First-principles data

* Cs2TiCl6 (Fm-3m), S substituting for Cl, 1 in 24: PBE0 theoretical gap between the highest occupied and lowest unoccupied levels 2.242 eV, M_tot per cell 1 Bohr magnetons, largest on-site spin moment 0.512 Bohr magnetons
* WMo₃S₈ (P6̄m2, No. 187), arsenic incorporated on the sulfur sublattice (site 4 of 4), 1 in 24: rVV10 theoretical gap between the highest occupied and lowest unoccupied levels 0.000 eV
* zinc-blende InP, neutral phosphorus vacancy, 32-atom cell: LDA theoretical gap between the highest occupied and lowest unoccupied levels 0.000 eV
* In₅GaP₄As₂ (P1, No. 1), neutral phosphorus vacancy (site 2 of 4), 24-atom cell: PBE theoretical gap between the highest occupied and lowest unoccupied levels 0.000 eV